Within HSE06, Tl2MnOsO6 (Fm-3m) is found to have a calculated bandgap energy of 0.16 eV. Within r²SCAN, SrMg2Ag2 (I4/mmm) is found to have an Ag 4d electron count per atom (filled states) of 9.9 and a normalized first moment of the occupied Ag 4d projected density of states about EF of -5.21 eV. Ti8FeNi3 (P4/mmm) was studied in r²SCAN, where its Im ε_inter at ħω = 0.5 eV equals 61, its Im ε_inter at ħω = 0.75 eV equals 48, its Im ε_inter at ħω = 1 eV equals 36, its Im ε_inter at ħω = 1.25 eV equals 38, its Im ε_inter at ħω = 1.5 eV equals 33 and its Im ε_inter at ħω = 2 eV equals 26. Within r²SCAN+rVV10, K2YAcTe4 (P2/m) is found to have an effective mass of electrons of 0.55 mₑ.